Calculated properties

| Compound | Space group | System | Method | Remark | Result |
|---|---|---|---|---|---|
| ruthenium aluminide (RuAl) | #221 | one Ar atom captured by the Ru monovacancy, Ar next to 8 Al and 6 Ru | DFT-r2SCAN | not checked against measurements; the small cell strains the interstitial, raising its energy | interstitial Ar–vacancy binding energy without zero-point correction (positive = attractive) 5.96 eV; E_b of interstitial Ar to the vacancy (with ZPE, E_b > 0 for attraction) 5.98 eV |
| TiAl3 | I4/mmm | Pd migration by the vacancy mechanism, on Al's site, paired with a vacancy of Al | optB86b-vdW on r2SCAN geometries | the same calculation in r2SCAN missed its lab check | Q at fixed vacancy concentration 0.92 eV |
| the gas-phase dissociation TiCl⁻ → Ti + Cl⁻ | - | - | ωB97M-V//ωB97X-D3(BJ) | not checked against measurements; a ground state's spin is unsure | ΔE of dissociation at 0 K 1.91 eV |
| gas-phase reaction e + Cu(NH2) → NH2⁺ + Cu + 2e | - | - | ωB97M-V//ωB97X-D3(BJ) | not checked against measurements | thermochemical reaction threshold ΔE(0 K) 13.68 eV |
| EtOH adsorbed on fluorinated anatase TiO2(101), with 5.2 terminal F and 5.2 bridging F per nm² | - | coverage 0.86 per nm², intact | HSE06-D3//r2SCAN+rVV10 | not checked against measurements | adsorption energy E_ads (negative = exothermic) -0.55 eV |
| bare Mo(110) versus amorphous SiO2 with 4.1 OH per nm² | - | initial uptake of tricarbonyl(trimethylenemethane)ruthenium after the inhibitor (dimethylamino)trimethylsilane (100 Pa; a layer with a one-molecule gap in each cell wherever it stays), precursor at 10 Pa | transition-state theory on rev-vdW-DF2//r2SCAN+rVV10 (no better than guessing on published processes) | this method missed its lab check on sticking probabilities; first steps on ideal surfaces, not a film's selectivity; one patch of a glass that a learned potential made; the reference surface relaxed to a lower form; the slab has a lower form; this approach missed its lab check on selectivity; uptake on Mo(110) may be too high; uptake on SiO2 is rough | log10 of the relative uptake rate on Mo(110) versus SiO2 at 150 °C 20.2 |
| vacancy-compensated La-doped Hf0.5Zr0.5O2 (monoclinic, P21/c) with 12.5% La on cation sites and 3.12% vacancies on O sites | - | clamped to the polar phase's (001) plane at +2% biaxial strain, in its own lowest orientation, one quasi-random Hf14Zr14La4O62 cell | r2SCAN+rVV10 | - | mass density 7.642 g/cm^3; effective infrared-active mode frequency 318 cm⁻¹ |
| pristine Cu(111) | - | S atom (in CH3S; bonded to C, and to 2 Cu of the surface; one of 2 alike) of reacted Me2S2 (split into 2 × CH3S (on Cu)), coverage 1.14 per nm² | r2SCAN on r2SCAN+rVV10 geometries | other products may be lower | ground-state QTAIM charge of S -0.39 e; q_Bader(S) with the core hole (hole charge included) -0.30 e; core-hole-induced increase in the adsorbate's Bader electron count (overestimates CT) 0.72 |
| amorphous HfO2 film surface with an areal OH density of 6.7/nm² | - | bis(ethylcyclopentadienyl)ruthenium adsorbed on a full inhibitor layer of butanethiol (bound by BuSH + OH* → C4H9S* + H2O; 3.3 per nm²), 1.19 nm² cell | transition-state theory on rev-vdW-DF2//r2SCAN+rVV10 | not checked against measurements; one patch of a glass that a learned potential made; with estimated vibrations | Arrhenius parameter E_a of molecular desorption at 250 °C 0.58 eV; 150 °C rate constant for desorption as the intact molecule, as log10(k/s⁻¹) 11.3; 250 °C rate constant for desorption as the intact molecule, as log10(k/s⁻¹) 12.6 |
| Cu atom dissolved interstitially in amorphous Ru50Zr50 | - | relaxed from the largest voids, mean over sites | RPBE on r2SCAN geometries | not checked against measurements; a learned potential made the glass | formation energy in the Cu-rich limit (bulk Cu reference) 0.11 eV; transition-state solution energy for the easiest hop, relative to bulk copper 0.74 eV |
| amorphous Al2O3 with 7.2 OH per nm² | - | reaction OH* + AcOH → OAc* + H2O (AcOH = acetic acid), 1.11 nm² cell | HSE06-D3(BJ)//r2SCAN+rVV10 | not checked against measurements; one patch of a glass that a learned potential made; other bonds change too; the slab has a lower form | reaction energy between isolated reactants and isolated products -0.71 eV; byproduct desorption energy, E_des 0.23 eV |
| sublimation Zn4(dmae)4(Me)4(s) → Zn4(dmae)4(Me)4(g) | - | molecular crystal, space group P42/n, 2 formula units per primitive cell | r2SCAN+rVV10//rev-vdW-DF2 | the same calculation in rev-vdW-DF2 missed its lab check on differences between like compounds | vibrationless sublimation energy Δ_subE at 0 K 160.6 kJ/mol; Δ_subH at 298 K 157.8 kJ/mol |
| β-silicon nitride | - | Cr atom occupying a Si lattice site (CrSi), neutral, 2 unpaired electrons, 1e20 defects/cm³, averaged over directions | r2SCAN + T-matrix and Boltzmann transport | this method missed its lab check; leaves out scattering by the defect's spin or reorientation; this method makes the pure crystal's conductivity far too high | phononic thermal conductivity k_ph at 200 K 158 W m-1 K-1; phononic thermal conductivity k_ph at 400 K 81.3 W m-1 K-1; phononic thermal conductivity k_ph at 600 K 56.2 W m-1 K-1 |
| an O vacancy in amorphous In-Ga-Zn oxide (In:Ga:Zn = 1:3:2) | - | 168-atom sample no. 8 | DFT-HSE06 | a learned potential made the glass; not checked against measurements; the RPA puts such levels lower in energy | thermodynamic (+2/0) level measured downwards from the conduction band minimum, with the site optimized separately for each charge state -0.07 eV |
| Ru_Al substitutional defect at the coincidence-site interface of RuAl(110) and TiN(111) with N termination of TiN | - | one antisite atom per 1.64 nm², matched at 13:21 surface cells, rotated by 11.3°, TiN strained by 1.7% and -1.2% | RPBE | the same calculation in r2SCAN missed its lab check; an idealized interface, with no sites tried inside the TiN | per-antisite change in the ideal work of separation (Rice–Wang), RuAl fracture surface, negative if embrittling 0.08 eV |
| rutile TiO2 with 2 Ti replaced by Lu and 1 oxygen vacancy in a supercell of 8 formula units | - | lowest arrangement found, stress-free, space group Imm2, the ideal rutile cell's axes a ≤ b | DFT-PBEsol | not checked against measurements; undoped rutile TiO2 comes out much too soft; includes local shifts around the defects | mean Ti polar displacement ⟨u_a⟩ 0.073 Å; avg. Ti polar shift ∥ b 0.073 Å; average Ti polar off-centering along c 0.000 Å; polarization P from ionic displacements and formal charges 9.9 μC/cm² |
| cubic strontium titanate | - | Ru atom occupying a Sr lattice site (RuSr) | DD-RSH-CAM | less sure for a partly filled d or f shell | trap level E_t − E_v (+/0) 2.87 eV; trap depth E_c − E_t (+/0) 1.40 eV; trap level E_t − E_v (0/-) 3.65 eV; trap depth E_c − E_t (0/-) 0.61 eV |
| the reaction Mo(C6H6)(CO)* → Mo(C6H6)* + CO* on Mo(110) | - | - | optB88-vdW//rev-vdW-DF2 | the same calculation in rev-vdW-DF2 missed its lab check; close to its periodic image, so may depend on the cell's size; an earlier saddle may be higher | E_a from the adsorbed reactant 0.61 eV |
| gas-phase electron-impact dissociative ionization C5F10O + e⁻ → CF3C(O)C(CF3)2⁺ (weakly bound complex) + F + 2e⁻ | - | parent molecule: perfluoro(3-methyl-2-butanone) | PBE0-D3(BJ)//ωB97X-D3(BJ) | - | thermochemical reaction threshold ΔE(0 K) 12.03 eV |
| polar o-Hf0.5Zr0.5O2 with 6.25% of the cations replaced by Ca and 3.12% of the O sites left vacant as compensation | - | (111) film at +2% biaxial strain, one quasi-random Hf15Zr15Ca2O62 cell, single domain, axis 1 the long one and 3 along the polarization as counted from fluorite | DFT (LDA) | not checked against measurements | effective thin-film piezoelectric coefficient d33,f (substrate-clamped, along the surface normal) 3.26 pm/V |
| perovskite (SrTiO3)_8 containing 1 Ti-site Ta and 1 O-site N | - | lowest arrangement found, stress-free, space group P1, pseudocubic axes a ≤ b ≤ c | r2SCAN+rVV10 | this method missed its lab check; the cell is polar, so this may be a frozen ferroelectric's response; omits the quantum motion that keeps real SrTiO3 non-polar | soft-mode frequency along the a axis 44 cm⁻¹; frequency of the soft mode polarized along b 44 cm⁻¹; soft-mode frequency ω_s in the c direction 165 cm⁻¹; relative contribution of the soft mode to the lattice dielectric constant along a 0.11; relative weight of the soft mode in the phonon part of the permittivity (E ∥ b) 0.19; ratio of the soft-mode dielectric strength to the ionic permittivity along c 0.16 |
| amorphous SiO2 film surface with an areal OH density of 4.1/nm² | - | reaction O-H* + MoCl5 → O-MoCl4* + HCl at a full inhibitor layer of 2,2,6,6-tetramethyl-3,5-heptanedione (enol) (bound by Hthd + OH* → C11H19O2* + H2O; 1.4 per nm²), less one molecule per cell,, 1.45 nm² cell, gas at 10 Pa | transition-state theory on optB88-vdW//r2SCAN+rVV10 | not checked against measurements; from a constrained structure, not a true saddle; one patch of a glass that a learned potential made; the products lie above the transition state; the slab has a lower form; with estimated vibrations | log10 of net reaction events per site per second at 250 °C, disregarding competing reactions 4.1; log10 of net reaction events per site per second at 400 °C, disregarding competing reactions 4.1; log10 of net reaction events per site per second at 550 °C, disregarding competing reactions 3.9 |
| polar orthorhombic (Pca21) ZrO2 with Y on 6.25% of the cation sites and compensating vacancies on 1.56% of the O sites | - | (111) film at 0% biaxial strain, one quasi-random Zr30Y2O63 cell, uniform polarization reversal through the tetragonal structure | DFT (LDA) | the same calculation in r2SCAN+rVV10 missed its lab check; real films switch at far lower fields | E_c (intrinsic, max. path slope, forward) 8.1 MV/cm; ideal coercive field from the steepest point of the switching energy profile, backward 7.0 MV/cm |
| Mo3Al | Pm-3n | O trapped at a vacancy of Al | r2SCAN+rVV10 on rescaled r2SCAN geometries | not checked against measurements | log₁₀ c_v for 50% O trapping at 100 °C (c_v in vacancies per host atom) -24.7; log₁₀ c_v for 50% O trapping at 400 °C (c_v in vacancies per host atom) -13.8; log₁₀ c_v for 50% O trapping at 800 °C (c_v in vacancies per host atom) -8.7 |